DFT results

## YSc2AlN4 [Pm]
DFT-PBEsol results
minimum optical phonon frequency ω$_{min}$ at the Γ point (imaginary modes negative): 98.75 cm^-1